Simulation summary

compound, space group, case, functional, remark, result
Sc2S3, R-3, "Zr substituting for Sc (site 1 of 3), 1 in 12", PBEsol, doubtful, total magnetic moment per cell 0.116 μ_B; maximum atom-resolved spin moment 0.021 μ_B
Pt4Sc5Mg(101), P4/mmm, slab thickness = 9.8 Å, HSE06, -, vacuum work function 3.8 eV
RuK2Br6, Fm-3m, "selenium substitutional on bromine, 1 in every 24 substituted", TM, -, electronic DOS in a window of about ±0.4 eV centered on the Fermi energy 0.387 states/eV per atom; spin polarization P close to the Fermi level -64.37 %; total magnetic moment per cell 5 μ_B; maximum atom-resolved spin moment 1.408 μ_B
CuPdIrTi(110), F-43m, slab thickness = 10.7 Å, PBEsol, -, vacuum work function 4.7 eV
ordered In0.875Ga0.125Se0.5S0.5, P3m1, "iodine substitutional on sulfur (site 2 of 4), 1 in every 12 substituted", HSE06+D3(BJ), doubtful: it includes the strain energy of another functional's geometry, ΔE_sub 1.6 eV
TaMoNiAl, F-43m, "(110) surface, 6.5 Å film", HSE06, -, vacuum work function 4.5 eV
Al2Sc(11-20), P6/mmm, slab thickness = 13.4 Å, r2SCAN, -, mean NN distance 2.733 Å; separation of the film's two opposite outermost atomic planes 11.47 Å; shortest interatomic distance 2.581 Å
CaSr4B3PN5, Pm, pair arrangement: intermediate, SevenNet-0 (machine-learned potential), "doubtful: the cells may differ in a second way, such as a distortion that only some of them made, so their differences needn't come from the stated change", energy of the pair relative to the two isolated defects -0.773 eV